Compound & Space group & Case & Theory & Bulk modulus [GPa] \\
\hline
Fe2AlGe & I4/mmm & - & PET-OMat-S (machine-learned potential) & 177 \\
Li2InBiBr6 & R-3 & - & r2SCAN & 14 \\
Ag1 La2 Nd1 & I4/mmm, No. 139 & - & PET-OMat-S (machine-learned potential) & 31 \\
Co3PtNi2 & P2/m & - & r2SCAN & 221 \\
BaLa5Te8 & I-4 & - & SevenNet-0 (machine-learned potential) & 43 \\
HfPd9Ga2 & P4/mmm & on the lattice of HfPd9Sn2 & r2SCAN & 127 \\
Al1 Sr3 & P4/mmm, No. 123 & - & HSE06 & 17 \\
I1 Li1 Ni1 O6 & P312, No. 149 & - & PET-OMAD-S (machine-learned potential) & 69 \\
ScOs2 & Fd-3m & - & HSE06 & 258 \\
MgCdC2O6 & R-3 & on the lattice of MgFeC2O6 & MACE-MPA-0 (machine-learned potential) & 147 \\
cubic perovskite NaTaO3 & - & - & LDA & 220 \\
Fe4PtPdNi2 & Cmmm & at 10 GPa & r2SCAN & 239 \\